DFT results

An O atom (neighbours Ga at 1.93 Å (which has 4 O), Zn at 1.97 Å (4 O), Zn at 2.01 Å (4 O), In at 2.33 Å (4 O); 3.27 Å from the defect) at an O vacancy holding one H (charge 0; as H on metal; the missing O was bonded to 1 In, 1 Ga and 1 Zn; nearest metals Ga at 1.9 Å, Zn at 2.3 Å, In at 2.3 Å, Zn at 2.7 Å and In at 3.2 Å) in amorphous InGaZnO4 with a low mass density of 5.24 g cm⁻³ was studied in LAK on r2SCAN geometries (remark: not checked against measurements; a learned potential made the glass; it may ionize in a larger cell; this form is never the stable one in HSE06), where its contact hyperfine parameter for O-17 equals -118 MHz, its smallest-magnitude ¹⁷O A-tensor principal component equals -106 MHz, its intermediate-magnitude principal value of the ¹⁷O hyperfine tensor equals -107 MHz and its ¹⁷O hyperfine principal value (largest in magnitude) equals -141 MHz. Within LAK on r2SCAN geometries, an O atom (neighbours Ga at 1.84 Å (which has 3 O), Ga at 1.94 Å (5 O), Ga at 1.99 Å (6 O); 2.9 Å from the defect) at an O vacancy (charge +1; the missing O was bonded to 3 Ga; nearest metals Ga at 1.6 Å, Ga at 1.9 Å, Ga at 2.3 Å, Ga at 3.0 Å and Ga at 3.7 Å) in amorphous Ga2O3 (remark: not checked against measurements; a learned potential made the glass; this form is never the stable one in HSE06) is found to have a contact hyperfine parameter for O-17 of -45.5 MHz, a smallest-magnitude ¹⁷O A-tensor principal component of -35.0 MHz, an intermediate-magnitude principal value of the ¹⁷O hyperfine tensor of -35.4 MHz and a ¹⁷O hyperfine principal value (largest in magnitude) of -66.1 MHz.